With r2SCAN meta-GGA, we obtain for Cu3Au4 in C2/m an unscreened plasma energy of the conduction electrons of 8.18 eV, a minimum unscreened plasma energy over polarizations of 7.91 eV, a plasmonic figure of merit −ε′/ε″ at 633 nm of 1.3, a total solar absorptance of an opaque surface of 22 %, a light transmittance τv of a 10 nm layer of 41 % and a width of the hyperbolic frequency range of 0.00 eV. With r2SCAN meta-GGA, we obtain for V2Ni3Ga in Cmmm a Curie temperature TC of 377 K, a mean-field critical temperature of 474 K, a Weiss temperature of 474 K and a width of the magnon spectrum of 241 meV. Calculations on Sc4Pt2Ga in R-3m with r2SCAN meta-GGA yield an unscreened plasma energy of the conduction electrons of 2.70 eV, a minimum unscreened plasma energy over polarizations of 2.50 eV, a lowest-energy plasmon of 13.54 eV, a plasmonic figure of merit −ε′/ε″ at 633 nm of 0.13, a total solar absorptance of an opaque surface of 48 % and a light transmittance τv of a 10 nm layer of 39 %. Calculations on Cu2CdCl4 in P-42m with r2SCAN meta-GGA yield a ΔE(VB1–VB2) of 0.00 eV. Calculations on Rb3SeF7 in P4/mbm with r2SCAN meta-GGA yield a ΔE(VB1–VB2) of 0.00 eV. Calculations on Li2BaSiS4 in I-42m with r2SCAN meta-GGA yield an energy above the ground-state hull of 0.0 meV/atom, an energy of cohesion of 4.31 eV atom⁻¹ and a D_calc of 2.90 g/cm^3. Calculations on Zr3CSbN in P-3m1 with r2SCAN meta-GGA yield an interband ε2 at 0.5 eV of 83, an interband ε2 at 0.75 eV of 51, an interband ε2 at 1 eV of 37, an interband ε2 at 1.25 eV of 29, an interband ε2 at 1.5 eV of 29 and an interband ε2 at 2 eV of 19. Calculations on C17H16N2O in P1 with r2SCAN+rVV10 yield a per-atom electron population of the occupied C(2p) states of 2.8, a centre of gravity of the occupied C 2p states with respect to the top of the valence band of -4.44 eV, a per-atom electron population of the occupied H(1s) states of 0.7, a centre of gravity of the occupied H 1s states with respect to the top of the valence band of -5.43 eV, a per-atom electron population of the occupied O(2p) states of 4.8 and a centre of gravity of the occupied O 2p states with respect to the top of the valence band of -3.44 eV. With r2SCAN meta-GGA, we obtain for WMoRh4 in C2/m a ħω_p of 6.15 eV, a root mean square (RMS) electron velocity on the Fermi surface of 4.44 ×10⁵ m/s, a ρ0λ product of 6.75 ×10⁻¹⁶ Ω m², a lowest plasma frequency ωp of 4.46 eV, a maximum plasma energy ħω_p of 7.63 eV and a product of resistivity and electron mean free path along the most favourable axis of 4.68 ×10⁻¹⁶ Ω m². With r2SCAN meta-GGA, we obtain for Cr4Al13Ge4 in F-43m a Fermi-level density of states of 0.19 per eV per atom. With r2SCAN+rVV10, we obtain for InSb2S4I in C2/m an average Bader volume of In of 15.1 Å^3, an average Bader volume of Sb of 21.5 Å^3, an average Bader volume of S of 26.3 Å^3 and an average Bader volume of I of 40.2 Å^3. With r2SCAN meta-GGA, we obtain for RuIrTe4 in P2_1/c a volume per atom of 22.5 A^3/atom.